Calculated properties

## Ga<sub>2</sub>La<sub>3</sub>Mg (space group P-3m1, No. 164)
r2SCAN results
La 5d orbital occupancy per atom: 2.3
DOS-weighted average of E − E<sub>F</sub> over occupied La 5d states: -1.53 eV
La 4f orbital occupancy per atom: 0.1
DOS-weighted average of E − E<sub>F</sub> over occupied La 4f states: -0.85 eV
Ga 4s orbital occupancy per atom: 1.2
DOS-weighted average of E − E<sub>F</sub> over occupied Ga 4s states: -5.78 eV

## Ca<sub>4</sub>GaRu (space group C2/c, No. 15)
r2SCAN results
heat of formation: -0.1 eV atom⁻¹